Calculated properties

## CaC₂O₄·3H₂O (P1̄)
r²SCAN and r²SCAN+rVV10 results
static dielectric constant κ: 5.0

## BiSb₃S₆ (P2₁/m)
r²SCAN and r²SCAN+rVV10 results
static dielectric constant κ: 95.1

## Lu₂CuO₄ (I4/mmm)
r²SCAN and HSE06 results
static dielectric constant κ: 28.8

## Nd2O3 (P-3m1)
r²SCAN results
static dielectric constant κ: 20.4
measured: static permittivity 19.7 (293 K, at 0.5 to 1.5 MHz)

## CdSe (P6₃mc)
r²SCAN and r²SCAN+rVV10 results
static dielectric constant κ: 9.7
measured: CdSe (wurtzite, P63mc): static permittivity 10.6 (300 K)

## Ba₃Si₂As₄ (C2/c)
r²SCAN and r²SCAN+rVV10 results
static dielectric constant κ: 18.1

## BaRu₂Xe₅F₂₂ (Fmmm)
r²SCAN and HSE06 results
static dielectric constant κ: 5.9

## Sr₂ZrSnO₆ (P2₁/c)
r²SCAN results
static dielectric constant κ: 21.2

## Sr3Sc2O6 (I4/mmm)
r²SCAN results
static dielectric constant κ: 24.8

## BaGeB₂Se₆ (P1)
r²SCAN results
static dielectric constant κ: 11.7

## MgZr(BO₃)₂ (R3̄)
r²SCAN results
static dielectric constant κ: 12.4

## ordered Hf₀.₇₅Zr₀.₂₅O₂ (P1̄)
r²SCAN results
static dielectric constant κ: 18.2

## Ba3Sc2S6 (I4/mmm)
r²SCAN and r²SCAN+rVV10 results
static dielectric constant κ: 15.8

## Sr4CoTaO8 (Cmmm)
r²SCAN+U results
static dielectric constant κ: 15.7

## RbFe₂S₃ (Cmcm)
r²SCAN and HSE06 results
static dielectric constant κ: 8.4

## ordered Mg₀.₅Hg₀.₅Te (P4̄m2)
r²SCAN and r²SCAN+rVV10 results
static dielectric constant κ: 13.4

## K₂Pd₃US₆ (Fmmm)
PBEsol+U results
static dielectric constant κ: 17.6

## ordered InAs₀.₅P₀.₅ (P4̄m2)
r²SCAN and r²SCAN+rVV10 results
static dielectric constant κ: 13.9

## SrGa₂As₂ (P2/m)
r²SCAN results
static dielectric constant κ: 17.4

## Fe(N₂H₅)₂(SO₄)₂ (P1̄)
r²SCAN+U+rVV10 and HSE06 results
static dielectric constant κ: 6.0

## Ag₃Hf₂F₁₄ (P1̄)
r²SCAN and HSE06 results
static dielectric constant κ: 8.1

## Ba₂B₁₀O₁₇ (P1̄)
r²SCAN results
static dielectric constant κ: 6.8

## MgSeO₄ (Pnma)
r²SCAN results
static dielectric constant κ: 7.7

## doubly ordered perovskite NaYNiWO₆
r²SCAN+U and HSE06 results
static dielectric constant κ: 15.6

## Pr2SiO4Te (Pbcm)
r²SCAN results
static dielectric constant κ: 20.4

## CuAuF₅ (C2/c)
r²SCAN+rVV10 and HSE06 results
static dielectric constant κ: 5.3

## Li₂BeF₄ (R3̄)
r²SCAN results
static dielectric constant κ: 4.0

## Mg3ZnO4 (P4/mmm)
r²SCAN results
static dielectric constant κ: 12.3

## orthorhombic K₃SbS₄
r²SCAN and r²SCAN+rVV10 results
static dielectric constant κ: 6.9

## BiMgO₂F (P4mm)
r²SCAN results
static dielectric constant κ: 20.4

## SnV2O7 (Pa-3)
r²SCAN results
static dielectric constant κ: 8.7

## ordered Ba₀.₂₅Ca₀.₇₅F₂ (Pm3̄m)
r²SCAN results
static dielectric constant κ: 8.3